Simulation summary

| compound | symmetry | system | method | remark | specific surface energy [J/m2] |
|---|---|---|---|---|---|
| ordered Cd0.5Zn0.5Se0.5Te0.5 | P3m1, No. 156 | (11-20) surface, 8.7 Å film | Stillinger-Weber (force field) | - | 0.75 |
| In2AlPSb2 | P3m1 | (11-20) surface, 8.7 Å film | PET-MAD-S 1.6 (machine-learned potential) | - | 0.38 |
| GaInNAs | P3m1, No. 156 | (11-20) surface, 5.6 Å film | PBEsol | doubtful: it includes the strain energy of another functional's geometry | 0.25 |
| Al2Cu | C2/m | (001) surface, 18.0 Å film | PET-OMAD-S (machine-learned potential) | - | 0.84 |
| CuAu | P-6m2, No. 187 | (11-20) surface, 7.1 Å film | PBE | - | 0.98 |
| In2Na | P6/mmm, No. 191 | (10-11) surface, 13.8 Å film | PET-OMat-S (machine-learned potential) | - | 0.28 |
| NbTa2C3 | C2/m, No. 12 | (100) surface, 6.7 Å film | PW91 | doubtful: it includes the strain energy of another functional's geometry | 1.59 |
| ScAg2Al | Fm-3m | (110) surface, 6.9 Å film | PBE | doubtful: it includes the strain energy of another functional's geometry | 1.26 |
| TaVO5 | Pmn21 | (100) surface, 7.5 Å film | revPBE | doubtful: it includes the strain energy of another functional's geometry | 0.31 |
| NiFeB | Fmmm, No. 69 | (110) surface, 7.1 Å film | r2SCAN | doubtful: it includes the strain energy of another functional's geometry | 2.38 |
| cubic aluminum phosphide | - | (110) surface, 13.6 Å film | PBE | - | 0.90 |
| Mo2WTa | Cmm2, No. 35 | (010) surface, 9.1 Å film | SevenNet-0 (machine-learned potential) | - | 2.48 |
| Pd2SnGe | Pmn21 | (100) surface, 7.1 Å film | LDA | - | 1.38 |
| NiPtTi2Si2 | Pmc21, No. 26 | (010) surface, 21.7 Å film | r2SCAN | doubtful: it includes the strain energy of another functional's geometry | 2.61 |
| LiTiO2 | I41/amd | (001) surface, 8.4 Å film | SevenNet-l3i5 (machine-learned potential) | - | 0.84 |
| GeSi3C3Sn | Cm | (010) surface, 6.9 Å film | PET-MAD-S 1.6 (machine-learned potential) | - | 1.82 |